{"formula": "AgLiF6(0001) surface", "sg": "P-31c", "xc": "r2SCAN+rVV10", "depth of the valence band maximum below the vacuum level in semilocal DFT [eV]": 10.58, "E_vac − E_CBM (semilocal DFT) [eV]": 8.57}
{"formula": "Mg2Rb6O5(111) surface", "sg": "P42/mnm", "xc": "r²SCAN", "remark": "a learned potential puts a cut that couldn't be used 0.06 J/m² lower", "depth of the valence band maximum below the vacuum level in semilocal DFT [eV]": 2.61, "E_vac − E_CBM (semilocal DFT) [eV]": 0.60}